Computed values

According to BEEF-vdW, Cr₃WTi₂C₆ (chromium tungsten titanium carbide) [C2/m] (under uniaxial strain of -4.5% in the [010] direction, other dimensions fixed) (remark: doubtful) has a strain energy of 27.80 meV/atom and a σ (uniaxial, tension positive) of -22.04 GPa.
According to HSE, SnO (tin oxide) [Pca2₁] (+3% strain applied along the [100] axis) has a calculated energy gap of 2.21 eV. As measured, unstrained SnO (P4/nmm) has a band gap of 0.7 eV (indirect, approximate).
At the r²SCAN level, Y₃PdIn₅ intermetallic [P6̄2m] (-1.5% strain applied along the [11̄00] axis) shows a mean density of states in a window of roughly ±0.2 eV centred on EF of 0.284 states/eV per atom, a strain energy of 1.717 meV/atom and a σ (uniaxial, tension positive) of -1.604 GPa.
At the optB88-vdW level, Cr2Ir [Cmcm] (+3% biaxial strain in the (001) plane) (remark: doubtful: the average over energy may be far from the value at the Fermi level itself, and can even change the other way) shows a mean density of states in a window of roughly ±0.2 eV centred on EF of 1.160 states/eV per atom.
At the GGA-PBEsol level, LuTaSe4 [P2/c] (+5.4% shear strain between [001] and [010]) shows a hole effective mass mh* harmonically averaged over directions of 0.339 mₑ, a strain energy of 4.489 meV/atom and a τ of 1.189 GPa.
At the GGA-PBEsol level, Co4PtNi4 [I4/mmm] shows a mean density of states in a window of roughly ±0.2 eV centred on EF of 0.959 states/eV per atom, a spin polarization near EF of -61.96 % and a maximum site-projected spin moment of 1.678 μB.
At the MS2 level, Ba2Ag2Pd2Sb3 [I-4m2] shows a calculated energy gap of 0.00 eV.
At the GGA-PBEsol level, ordered Mg₀.₅Hg₀.₅S₀.₇₅Se₀.₂₅ [Cmm2] shows a transverse sound velocity vt of the polycrystalline aggregate of 1.734 km/s and a ΘD (elastic) of 199.7 K.
At the r²SCAN level, double perovskite Ca₃WO₆ (ε_biax = +1.5% in the (100) plane, all other strains zero) shows a me* of 1.18 mₑ.
At the GGA-PBEsol level, ScNbO4 [C2/c] shows a formation energy of -3.15 eV per atom.
According to r²SCAN, RuCo₂CuAl₄ intermetallic [I4/mmm] ((001) in-plane biaxial strain of +0.75%) has a strain along the (001) plane normal of -0.940 %.
At the vdW-DF-cx level, MgZn₅O₆ (magnesium zinc oxide) [C222] ((010) in-plane biaxial strain of +0.8%) shows a me* of 0.19 mₑ.
At the HSE level, FeCo₂Ni intermetallic [I4̄m2] (ε_biax = +1.6% in the (001) plane, all other strains zero) shows a total magnetic moment per atom of 1.90 μ_B/atom.
At the WC level, F3 K3 O3 Te1 [R3] shows a calculated energy gap of 2.96 eV.
According to GW (G0W0 from HSE06), Ge5 O12 Si1 [Cm] (under an applied pressure of 4.5 GPa) has a calculated direct gap Eg,dir of 7.346 eV.
At the SG4 level, Zr₆CuTe₂ (zirconium copper telluride) [P6̄2m] shows a formation energy of -0.60 eV per atom.